{"formula": "monoclinic Cd₂Hg₂MgS₆Zn", "sg": "Cm", "xc": "PBEsol", "polycrystalline longitudinal sound velocity [km s⁻¹]": 4.026, "shear sound speed (polycrystalline) [km s⁻¹]": 1.860, "θD^el [K]": 217.6}
{"formula": "orthorhombic GeMn₂Se₄", "sg": "Cmmm", "xc": "r2SCAN+rVV10", "remark": "not the ground state", "formation energy from the elements [eV atom⁻¹]": -0.61}
{"formula": "tetragonal AlPt₂SnSr", "sg": "I4̄m2", "xc": "optB88-vdW", "calculated band gap [eV]": 0.00}
{"formula": "cubic Ba₂FeH₆", "sg": "Fm3̄m", "xc": "revTPSS", "remark": "doubtful", "me* [m0]": 2.08}
{"formula": "tetragonal Cu₂MgSiTe₄", "sg": "I4̄2m", "xc": "HSE06", "remark": "doubtful", "me* [m0]": 0.32}
{"formula": "monoclinic Hf₂SSe₅Zr", "sg": "Cm", "case": "-2% biaxial strain in the (001) plane", "xc": "rVV10", "minimum optical phonon frequency ω_min at the Γ point (imaginary modes negative) [cm^-1]": 53.07}
{"formula": "orthorhombic Ga₂In₃Sb₃Te₃", "sg": "Pmm2", "xc": "optB88-vdW", "remark": "doubtful: it includes the strain energy of another functional's geometry", "mixing energy relative to Ga₅Sb₃Te₃ and In₅Sb₃Te₃ in the Pmm2 structure [meV/atom]": 3.910}
{"formula": "tetragonal Au₃Hf₂", "sg": "P4/nmm", "case": "on the lattice of Ti2Au3", "xc": "r2SCAN", "calculated band gap [eV]": 0.00}
{"formula": "orthorhombic ordered BaS₀.₂₅Se₀.₇₅", "sg": "Cmmm", "case": "-1.2% biaxial strain in the (100) plane", "xc": "r2SCAN+SOC", "calculated smallest valence-to-conduction band gap at the same k-point [eV]": 2.244}
{"formula": "cubic AgAuZr₆", "sg": "Pm3̄", "xc": "MACE-MPA-0 (machine-learned potential)", "polycrystalline longitudinal sound velocity [km s⁻¹]": 4.529, "shear sound speed (polycrystalline) [km s⁻¹]": 2.199, "θD^el [K]": 267.5}
{"formula": "trigonal InNaSe₂", "sg": "P3̄m1", "xc": "r2SCAN", "calculated band gap [eV]": 1.65}
{"formula": "tetragonal Na₂O₄RbSb", "sg": "I4̄2m", "xc": "LDA", "volume per atom [Å^3/atom]": 16.0}
{"formula": "monoclinic N₆PTaZn₄", "sg": "Cm", "case": "on the lattice of Zn4AsPN6", "xc": "HSE06+BSE", "n at 589 nm including e–h interaction": 2.492}
{"formula": "fluorite-type PtSn₂", "xc": "r2SCAN", "remark": "without LO-TO splitting", "highest Γ-point phonon frequency [cm^-1]": 143}
{"formula": "HfPd4Au", "sg": "F-43m", "xc": "HSE06", "polycrystalline Poisson's ratio ν (Hill average)": 0.347, "polycrystalline longitudinal sound velocity [km s⁻¹]": 4.365, "shear sound speed (polycrystalline) [km s⁻¹]": 2.113, "θD^el [K]": 278.3}
{"formula": "In3Ga2AlP6", "sg": "Pmm2", "xc": "PBEsol", "remark": "doubtful", "static dielectric constant": 13.1}